{"compound": "Ba6Al2O8(O2)", "space_group": "I4/m", "method": "DFT-r2SCAN", "density ρ [g/cc]": 5.46, "ΔE vs. competing phases [meV/atom]": 54, "cohesive energy [eV/atom]": 5.50}
{"compound": "La3PdCu3", "space_group": "Imm2", "method": "DFT-r2SCAN", "density ρ [g/cc]": 7.12, "ΔE vs. competing phases [meV/atom]": 40, "cohesive energy [eV/atom]": 4.27, "N(EF) [per eV per atom]": 0.72}
{"compound": "NbMnSi", "space_group": "#189", "method": "DFT-r2SCAN", "density ρ [g/cc]": 6.78, "ΔE vs. competing phases [meV/atom]": 11, "cohesive energy [eV/atom]": 5.38, "N(EF) [per eV per atom]": 0.56}
{"compound": "YGa2", "space_group": "P6/mmm", "method": "DFT-r2SCAN", "density ρ [g/cc]": 6.07, "ΔE vs. competing phases [meV/atom]": -63, "cohesive energy [eV/atom]": 4.04, "N(EF) [per eV per atom]": 0.36}
{"compound": "Gd2ZrN3", "space_group": "#164", "method": "DFT-r2SCAN", "density ρ [g/cc]": 8.83, "ΔE vs. competing phases [meV/atom]": 9, "cohesive energy [eV/atom]": 6.54, "N(EF) [per eV per atom]": 0.18}
{"compound": "Ag2CdSnTeSe3", "space_group": "Cm", "method": "r2SCAN+rVV10", "density ρ [g/cc]": 5.84, "ΔE vs. competing phases [meV/atom]": 42, "cohesive energy [eV/atom]": 3.05}
{"compound": "LaCuCdAs2", "space_group": "#156", "method": "r2SCAN+rVV10", "density ρ [g/cc]": 6.76, "ΔE vs. competing phases [meV/atom]": 28, "cohesive energy [eV/atom]": 3.96}
{"compound": "LaY7V8O32", "space_group": "#82", "method": "r2SCANh", "density ρ [g/cc]": 4.88, "ΔE vs. competing phases [meV/atom]": 29}
{"compound": "HoMgNi", "space_group": "#189", "method": "DFT-r2SCAN", "density ρ [g/cc]": 7.02, "ΔE vs. competing phases [meV/atom]": 49, "N(EF) [per eV per atom]": 0.84}
{"compound": "A15 Nb3Rh", "method": "r2SCAN+rVV10", "density ρ [g/cc]": 9.36, "ΔE vs. competing phases [meV/atom]": -26, "cohesive energy [eV/atom]": 6.85, "N(EF) [per eV per atom]": 0.56}
{"compound": "Y12Co5Hg", "space_group": "#71", "method": "DFT-r2SCAN", "density ρ [g/cc]": 5.85, "ΔE vs. competing phases [meV/atom]": 2, "cohesive energy [eV/atom]": 4.23, "N(EF) [per eV per atom]": 0.73}
{"compound": "SrCa2Sc6O12", "space_group": "#147", "method": "r2SCAN+rVV10", "density ρ [g/cc]": 4.15, "ΔE vs. competing phases [meV/atom]": 31, "cohesive energy [eV/atom]": 6.84}
{"compound": "orthorhombic perovskite calcium titanate", "expt.": "density = 4 g/cm³", "method": "r2SCAN+U", "density ρ [g/cc]": 4.04, "ΔE vs. competing phases [meV/atom]": -31}
{"compound": "CeIr3", "space_group": "#166", "method": "DFT-r2SCAN", "density ρ [g/cc]": 16.73, "ΔE vs. competing phases [meV/atom]": -17, "cohesive energy [eV/atom]": 6.99, "N(EF) [per eV per atom]": 0.76}
{"compound": "TiTe3", "space_group": "P21/m", "method": "r2SCAN+D4", "density ρ [g/cc]": 6.50, "ΔE vs. competing phases [meV/atom]": 45, "N(EF) [per eV per atom]": 0.34}
{"compound": "Ca3Ni4Si4", "space_group": "Immm", "method": "DFT-r2SCAN", "density ρ [g/cc]": 4.13, "ΔE vs. competing phases [meV/atom]": 39, "cohesive energy [eV/atom]": 4.54, "N(EF) [per eV per atom]": 0.46}